Simulation summary

- hexagonal La2O3 (P-3m1), Sn on La's site, net spin 0 μB at charge -1 and 1 μB at charge -2, in a metastable form at charge -1: HISS (remark: one charge is never the lowest (negative U); one vibration describes it poorly; from an extrapolated curve; such values missed their lab check) electron–phonon coupling strength (Huang–Rhys factor) in charge state -2, from the geometry of charge state -1 92
- SiC (P63mc), Sc dopant on the Si sublattice at the C core of the 30° Shockley partial on the basal plane, 4H polytype, Burgers vector 1/3⟨1-100⟩, line along ⟨11-20⟩, glide plane (0001), core structure: glide set, with its core atoms paired along the line, one defect per 12.3 Å of line: HSE06 on r2SCAN geometries (remark: the same calculation in r2SCAN missed its lab check in Si) dislocation binding energy for a Fermi level 0.46 eV above the valence band maximum, positive if attractive 1.64 eV, dislocation binding energy for a Fermi level 2.39 eV above the valence band maximum, positive if attractive 0.96 eV
- diamond (C), S_C-Va_C pair, total spin moment of 1 μB in the -1 charge state and 0 μB in the -2 charge state: HSE06 + one-dimensional multiphonon theory (remark: other routes probably dominate; such values missed their lab check badly, and real capture can be far faster) direct non-radiative multiphonon capture cross-section for electrons at room temperature, defect initially in charge state -1 1.8e-20 cm², direct non-radiative multiphonon capture cross-section for electrons at 150 K, defect initially in charge state -1 1.7e-21 cm², direct non-radiative multiphonon capture cross-section for electrons at 450 K, defect initially in charge state -1 6.4e-20 cm², nonradiative electron capture coefficient at room temperature, direct multiphonon emission, for a center initially in charge state -1 3e-13 cm³/s, thermal activation energy of σn near 300 K, electron capture at q = -1 0.08 eV
- aqueous reaction with reactants H2O and Ti(OH)3(OSiF3) and products SiF3(OH) and Ti(OH)4, undissociated solutes at 1 mol L⁻¹ in pure water, no explicit solvent molecules: PBE0-D3(BJ)/SMD//B3LYP-D4 (remark: checked against only a few measurements) ΔrG(25 °C) 17.5 kJ/mol